DFT results

| Crystal | Symmetry | Theory | Remark | Hole effective mass (harmonic mean over directions) [m0] |
|---|---|---|---|---|
| trigonal SrCaNI | P-3m1 | DFT-r2SCAN | doubtful | 4.441 |